According to r2SCAN, dolomite-type MgSnB2O6 has a formation energy from the elements of -2.5 eV/atom. At the r2SCANh level, AgBi8Sc7B16O48 (P1, #1) shows a formation energy from the elements of -2.5 eV/atom. At the r2SCAN level, RhTi3Se6 (R-3) shows a formation energy from the elements of -1.1 eV/atom. At the r2SCAN+rVV10 level, MgNa2Cl4 (Pbam, #55) shows a formation energy from the elements of -2.2 eV/atom. According to HSEsol, CuPr18Cs17S36 (Amm2, #38) has a formation energy from the elements of -2.0 eV/atom. At the r2SCAN+rVV10 level, BiCaN (Pccm, #49) shows a formation energy from the elements of -0.7 eV/atom. According to HSE06+D3, Ga4GeSb2Te (I-42m, #121) has a formation energy from the elements of -0.2 eV/atom. At the r2SCAN level, Zn3PdO4 (P42/mmc) shows a formation energy from the elements of -1.3 eV/atom. According to r2SCAN, Au4Li2Rb (P4/mmm, #123) has a formation energy from the elements of -0.4 eV/atom. According to r2SCAN, AlMgLuCaLi2N4 (Pc, #7) has a formation energy from the elements of -1.2 eV/atom. According to r2SCAN+rVV10, CH3NH3InGe2Cl6 (P1) has a formation energy from the elements of -0.7 eV/atom. At the r2SCAN level, IrCaBa2O6 (Fm-3m, #225) shows a formation energy from the elements of -2.4 eV/atom. At the r2SCAN level, BaSrHfSnO6 (F-43m) shows a formation energy from the elements of -3.1 eV/atom. According to r2SCAN, TiNiSi-type SnPtLa (Pnma, #62) has a formation energy from the elements of -1.1 eV/atom. At the r2SCAN level, GeIrO4 (Cmmm, #65) shows a formation energy from the elements of -1.3 eV/atom. According to HSE06, ordered InAs0.5P0.5 (I-42d, #122) has a formation energy from the elements of -0.3 eV/atom. According to r2SCAN, Al4Mn4Ge (P4/nmm, #129) has a formation energy from the elements of -0.3 eV/atom. According to r2SCANh, Hf3WMoP6O24 (R3, #146) has a formation energy from the elements of -2.7 eV/atom. At the r2SCAN+rVV10 level, Bi4Y5NaK2Se2 (R-3m, #166) shows a formation energy from the elements of -1.2 eV/atom. At the r2SCAN level, Pd5LaRb2As2 (Cmcm, #63) shows a formation energy from the elements of -0.7 eV/atom. At the r2SCAN+D4 level, ThAgYTe4 (P31m, #157) shows a formation energy from the elements of -1.2 eV/atom. At the r2SCAN level, Nb2Ba5O10 (Cmc21, #36) shows a formation energy from the elements of -3.1 eV/atom. According to r2SCAN, Re5Ca3O20 (I-4, #82) has a formation energy from the elements of -2.2 eV/atom. As measured, GaAs (F-43m) has a formation enthalpy of -71 kJ/mol (298 K). At the r2SCAN level, 6H-GaAs shows a formation energy from the elements of -0.5 eV/atom. According to r2SCAN+rVV10, LuMg2O5B (Pbam, #55) has a formation energy from the elements of -3.2 eV/atom. At the r2SCAN level, In2AgO4 (Fd-3m, #227) shows a formation energy from the elements of -1.2 eV/atom. At the r2SCAN level, Li3SrCaPN4 (P21) shows a formation energy from the elements of -1.0 eV/atom. At the r2SCAN level, CoTeS (Pca21, #29) shows a formation energy from the elements of -0.2 eV/atom. At the r2SCAN+U level, Ni8O9 (P-31m) shows a formation energy from the elements of -1.1 eV/atom. At the r2SCAN+rVV10 level, HgAl2Se2 (P-3m1) shows a formation energy from the elements of -0.6 eV/atom. At the r2SCAN level, GaFe3Ge2 (P6/mmm, #191) shows a formation energy from the elements of -0.1 eV/atom. At the r2SCAN level, CuAlSiSe4 (I-4) shows a formation energy from the elements of -0.6 eV/atom.